[r2SCAN meta-GGA] Mn3RuSi [P2_12_12_1], element: N: average binding energy Eb of N inserted into the lattice voids = 1.19 eV, volumetric strain ΔV/V0 due to filling with N = 1.8 %, energy above competing phases after full N insertion = 39 meV/atom, magnitude of ΔV per incorporated N atom = 1.3 Å3